Simulation summary

With DFT (PBE), we obtain for a neutral vacancy on the sulfur sublattice in galena (PbS) (Fm-3m) (Pb-rich limit, 32-atom supercell) a formation enthalpy of 0.98 eV.

Calculations on the neutral hydrogen interstitial in monoclinic BaCuB2O5 (C2) (vs. pure elements, 27 atoms/cell) with optB88-vdW (remark: doubtful: it includes the strain energy of another functional's geometry) yield a formation enthalpy of -0.55 eV.

Calculations on a neutral vacancy on the copper sublattice in tetragonal Zr2CuSe4 (I41/amd) (vs. pure elements, 28 atoms/cell) with PET-MAD-S 1.6 (machine-learned potential) yield a formation enthalpy of -0.60 eV.

With BLYP, we obtain for a neutral F interstitial in LiIO3 (P63) (30-atom cell, from the pure elements) (remark: doubtful: it includes the strain energy of another functional's geometry) a formation enthalpy of 0.41 eV.

With MACE-MPA-0+D3(BJ) (machine-learned potential), we obtain for a neutral sulfur-on-selenium antisite (site 2 of 2) in monoclinic ordered SnS1.25Se0.75 (Cm) (vs. pure elements, 24 atoms/cell) a formation enthalpy of -0.22 eV.

With r2SCAN+D3(BJ), we obtain for a neutral vacancy on the yttrium sublattice in monoclinic Sc4YN5 (C2/m) (vs. pure elements, 50 atoms/cell) (remark: doubtful: it includes the strain energy of another functional's geometry) a formation enthalpy of 9.56 eV.

Calculations on a neutral vacancy on the silicon sublattice (4-fold site) in orthorhombic Si2GeN4 (Imma) (vs. pure elements, 28 atoms/cell) with r2SCAN+D3(BJ)-ATM yield a formation enthalpy of 10.27 eV.

With DFT (PBE), we obtain for a neutral vacancy on the manganese sublattice in rutile-type MnF2 (Mn-rich limit, 24-atom supercell) a formation enthalpy of 2.38 eV.

With DFT (PBE), we obtain for a neutral indium-on-copper antisite in delafossite CuInO2 (referenced to the elemental phases, 28 atoms per supercell, biaxial ε∥ = -2% in (0001)) a formation enthalpy of 0.19 eV.

With DFT (PBE), we obtain for a neutral Cd-on-Na antisite in Na2CdSn (P63/mmc) (32-atom cell, from the pure elements) (remark: doubtful: it includes the strain energy of another functional's geometry) a formation enthalpy of 0.85 eV.

Calculations on a neutral vacancy on the aluminum sublattice (next to 8 Al, 1 Nb and 3 Ta) in monoclinic ordered Ta0.5Nb0.5Al3 (C2/m) (vs. pure elements, 24 atoms/cell) with r2SCAN meta-GGA (remark: doubtful: it includes the strain energy of another functional's geometry) yield a formation enthalpy of 2.97 eV.

With r2SCAN meta-GGA, we obtain for a neutral H interstitial in θ-TaN (P-6m2) (36-atom cell, Ta-rich) a formation enthalpy of 1.10 eV.

Calculations on a neutral native aluminum interstitial in monoclinic In2Ga3AlN6 (Cm) (vs. pure elements, 36 atoms/cell) with PET-MAD-S 1.6 (machine-learned potential) yield a formation enthalpy of 4.92 eV.

Calculations on a neutral As-on-In antisite in InGaAsSb (R3m) (28-atom cell, from the pure elements) with LAK (remark: doubtful: it includes the strain energy of another functional's geometry) yield a formation enthalpy of 2.11 eV.

With PBE+D3, we obtain for a neutral O interstitial in CaSb2 (Cmcm) (30-atom cell, Ca-rich) (remark: doubtful) a formation enthalpy of -2.52 eV.

Calculations on a neutral vacancy on the oxygen sublattice (site 2 of 3) in orthorhombic CdZn2O3 (Cmc21) (vs. pure elements, 24 atoms/cell) with MACE-MPA-0+D3(BJ) (machine-learned potential) yield a formation enthalpy of 3.51 eV.

With SevenNet-0 (machine-learned potential), we obtain for a neutral Ge vacancy (site 1 of 5) in Ge7Si (Amm2) (32-atom cell, Si-rich) a formation enthalpy of 1.69 eV.

With MACE-MPA-0 (machine-learned potential), we obtain for a neutral vacancy on the scandium sublattice (site 1 of 2) in rhombohedral ordered Sc0.75Al0.25N (R-3m) (vs. pure elements, 32 atoms/cell) a formation enthalpy of 8.15 eV.

Calculations on a neutral native germanium interstitial in trigonal ordered Mg2Ge0.5Si0.5O4 (P3m1) (vs. pure elements, 28 atoms/cell) with SevenNet-0 (machine-learned potential) yield a formation enthalpy of 4.62 eV.

With DFT-LDA, we obtain for a neutral bismuth-on-antimony antisite (next to 1 Se and 5 Te) in triclinic ordered BiSbSe0.5Te2.5 (P1) (vs. pure elements, 30 atoms/cell) a formation enthalpy of -0.20 eV.

Calculations on a neutral gallium-on-indium antisite in CuPt-ordered In0.5Ga0.5P (vs. pure elements, 28 atoms/cell) with MS2 (remark: doubtful: it includes the strain energy of another functional's geometry) yield a formation enthalpy of -0.60 eV.

With DFT-LDA, we obtain for a neutral Sn-on-Ge antisite in SnGeS4 (P3m1) (24-atom cell, from the pure elements) (remark: doubtful: it includes the strain energy of another functional's geometry) a formation enthalpy of -0.56 eV.

Calculations on a neutral selenium-on-sulfur antisite (site 2 of 2) in monoclinic Zn3S2Se (P21) (vs. pure elements, 24 atoms/cell) with WC (remark: doubtful: it includes the strain energy of another functional's geometry) yield a formation enthalpy of 0.30 eV.

With SevenNet-l3i5 (machine-learned potential), we obtain for a neutral vacancy on the cobalt sublattice in monoclinic CoAl5 (P2/m) (Co-rich limit, 24-atom supercell under +2% (001) biaxial strain ({111} of the parent cubic lattice)) a formation enthalpy of 0.80 eV.

With DFT (PBEsol), we obtain for a neutral vacancy on the tantalum sublattice in cubic TaNiSi (F-43m) (vs. pure elements, 24 atoms/cell) a formation enthalpy of -0.51 eV.

With r2SCAN+rVV10, we obtain for a neutral vacancy on the tellurium sublattice (next to 3 Ge and 3 Sb) in trigonal Ge2SbAlTe5 (P3m1) (vs. pure elements, 36 atoms/cell) (remark: doubtful: it includes the strain energy of another functional's geometry) a formation enthalpy of 2.13 eV.

With r2SCAN meta-GGA, we obtain for a neutral vacancy on the niobium sublattice in ilmenite-type LiNbO3 (R-3) (vs. pure elements, 40 atoms/cell) (remark: doubtful: it includes the strain energy of another functional's geometry) a formation enthalpy of 17.06 eV.

Calculations on a neutral vacancy on the hydrogen sublattice in δ-NbH2 (Nb-rich limit, 24-atom supercell) with SevenNet-0 (machine-learned potential) yield a formation enthalpy of -0.18 eV.

With DFT-LDA, we obtain for a neutral indium-on-aluminum antisite in rhombohedral ordered In0.5Al0.5N (R-3m) (vs. pure elements, 28 atoms/cell) (remark: doubtful: it includes the strain energy of another functional's geometry) a formation enthalpy of 3.16 eV.

With DFT (PBE), we obtain for a neutral Nb vacancy (8-fold site) in Nb5Si3 (P63/mcm) (32-atom cell, Si-rich) a formation enthalpy of 1.32 eV.

Calculations on a neutral vacancy on the arsenic sublattice (site 3 of 4) in a sheet of As2S3 (S-rich limit, 20-atom supercell) with PET-MAD-S 1.6 (machine-learned potential) yield a formation enthalpy of 1.21 eV.

With WC, we obtain for a neutral arsenic-on-gallium antisite (site 2 of 5) in triclinic Ga5AlAs6 (P1) (vs. pure elements, 24 atoms/cell) (remark: doubtful: it includes the strain energy of another functional's geometry) a formation enthalpy of 2.06 eV.